tetragonal Cs2HfClBr5 (space group I4mm); PBEsol (remark: doubtful); electron effective mass 1.37 m_e
rhombohedral MoO2 (space group R3m); LDA; calculated smallest direct gap 1.359 eV
orthorhombic Zn2Cd3SSe4 (space group Imm2); PET-MAD-S 1.6+D3(BJ) (machine-learned potential); shear modulus (Hill average) 19.47 GPa; Young's modulus (Hill average) 52.46 GPa; Poisson's ratio (Hill average) 0.347; longitudinal speed of sound in a polycrystal 3.926 km/s; transverse speed of sound in a polycrystal 1.900 km/s; elastic Debye temperature 217.1 K
rhombohedral Cd7S2SeTe4 (space group R3m); r2SCAN; formation energy -0.5 eV/atom
L10 NiFe (space group P4/mmm), +2.25% uniaxial strain along [110], other dimensions held; r2SCAN (remark: without LO-TO splitting); highest zone-center phonon 295 cm-1
dolomite CaMgC2O6, uniaxial strain ε = +1.6% along [11-20]; evGW0@r2SCAN; calculated band gap 9.2 eV
rhombohedral MgSiCl6 (space group R-3); evGW0@r2SCAN; calculated band gap 6.2 eV
tetragonal Sr4CaZn (space group P4/mmm), biaxial ε_∥ = -1.2%, (001) plane; AM05; density of states within about 0.2 eV of the Fermi level 0.905 states/eV per atom
cubic Ba4Al6O12Te (space group I-43m); PBEsol; volume 19 Å³/atom
CuGaTeS (space group Cc), -2% biaxial strain in the (001) plane; B3PW91; calculated band gap 2.0 eV
orthorhombic LaFeSe3 (space group Pnma), spin polarization neglected; HSE06; calculated band gap 0.0 eV
triclinic C10H14O4Pd (space group P-1); r2SCAN+rVV10; density 1.978 g/cm³; mean distance to the nearest neighbour 1.172 Å; lattice constant a 5.203 Å; lattice constant b 6.977 Å; lattice constant c 7.875 Å; mean distance from the Pd site to its 4 nearest neighbours 1.992 Å